Calculated properties

Task: estimate the HSE result for Sr4ZnCdGe4O2S12 (P-4).
Answer: electron effective mass m* 0.28 mₑ

Task: estimate the GGA-PBEsol result for cubic ordered CuI0.75Cl0.25 (P-43m) (biaxial ε∥ = -1%, (001) plane).
Answer: direction-averaged hole mass mh (harmonic mean) 0.446 mₑ, strain-induced change in total energy 0.770 meV atom⁻¹ and mean in-plane normal stress in the tension-positive convention -0.441 GPa

Q: What does r²SCAN give for monoclinic ordered Mo0.25W0.75Rh2 (Cm) (Imm2 ordering)?
A: The cell volume per atom is 14 Å³ per atom.

Q: What does GGA-PBEsol give for tetragonal KNa2VSe4 (I-42m)?
A: The electron effective mass m* is 0.90 mₑ.

Q: What does HSE give for monoclinic LiCoFeO3 (C2)?
A: The maximum local spin moment is 4.162 Bohr magnetons.

Q: What does LDA give for HfSn2SSe5 (P3m1)?
A: The direction-averaged hole mass mh (harmonic mean) is 0.640 mₑ.

Q: What does GGA-PBEsol give for MgBeSi2As4 (I-4) (-2% biaxial strain in the (001) plane) (remark: doubtful)?
A: The electron effective mass m* is 0.32 mₑ.

Q: What does GGA-PBEsol give for hexagonal Mn4SiC2As (P-6m2) (remark: not the ground state; without LO-TO splitting)?
A: The highest optical phonon frequency at Γ is 627 cm^-1.

Q: What does BEEF-vdW give for trigonal HfNbSe2Te2 (P3m1)?
A: The density of states N(E) averaged over approximately EF ± 0.2 eV is 0.570 states/eV per atom.

Task: estimate the PET-OMat-S (machine-learned potential) result for tetragonal mercury chromite (I4_1/amd) (biaxial ε∥ = -1%, (100) plane) (remark: doubtful).
Answer: strain-induced change in total energy 1.738 meV atom⁻¹ and mean in-plane normal stress in the tension-positive convention -2.106 GPa

Task: estimate the GAM result for SrCdW2O8 (I-4).
Answer: calculated band gap Eg 3.0 eV

Q: What does rVV10 give for rhombohedral Ga3N2As (R32)?
A: The cell volume per atom is 21 Å³ per atom.

Q: What does rVV10 give for SnF4 (C2/c) (at 2 GPa) (remark: doubtful)?
A: The direction-averaged hole mass mh (harmonic mean) is 3.326 mₑ.

Task: estimate the GGA-PBEsol result for rhombohedral B6AlSb6As (R3m) (under 2 GPa pressure).
Answer: cell volume per atom 18 Å³ per atom

Q: What does GGA-PBEsol give for trigonal MgCd3Zn2Te6 (P3m1)?
A: The compression modulus is 42 GPa.

Task: estimate the SCAN result for monoclinic In2Ga2S5Se (C2).
Answer: direction-averaged hole mass mh (harmonic mean) 0.715 mₑ

Q: What does G0W0+BSE give for Na2ZnSnSe4 (I-42m)?
A: The index of refraction at 589 nm (excitons included) is 2.819.

Q: What does MACE-MPA-0+D3(BJ) (machine-learned potential) give for trigonal Mg2Hg6S5Se3 (P3m1) (biaxial ε∥ = -2.4%, (11-20) plane)?
A: The cell volume per atom is 26 Å³ per atom.

Q: What does GGA-PBEsol give for cubic Sr2FeMoSe6 (Fm-3m)?
A: The density of states N(E) averaged over approximately EF ± 0.2 eV is 0.901 states/eV per atom and the spin polarisation near the Fermi level is -3.57 %.

Task: estimate the rev-vdW-DF2 result for orthorhombic germanium monoxide (Pnma).
Answer: GH 20.03 GPa, E_VRH 48.97 GPa and ν_VRH 0.222

Task: estimate the r²SCAN result for MnAl12 (Im-3) (+1.5% uniaxial strain along [111], other dimensions held).
Answer: average distance from each atom to its closest neighbor 2.651 angstrom, smallest first-neighbour distance of aluminum 2.640 angstrom and longest Al bond length in the first coordination shell 2.918 angstrom

Q: What does EAM (force field) give for tetragonal Co2Ag2Ni (I4mm)?
A: The lowest zone-centre optic mode frequency (negative when imaginary) is 85.98 cm^-1.

Q: What does PET-OMat-S (machine-learned potential) give for monoclinic HfZr3Ni2Ge2Si2 (Cm) (under 10 GPa pressure)?
A: The cell volume per atom is 15 Å³ per atom.

Task: estimate the GGA-PBEsol result for orthorhombic ordered V3Al0.5Ga0.5 (Amm2) (fixed Ta6AlGa cell).
Answer: density of states N(E) averaged over approximately EF ± 0.2 eV 1.170 states/eV per atom